{"compound": "Si3H8* → SiH3SiH2* + SiH3* on Si-terminated IrSi(011) (b < a < c)", "method": "RPBE//rev-vdW-DF2", "remark": "not checked against measurements; an adsorbate has partly split", "reaction energy (each species adsorbed separately) [eV]": -2.69}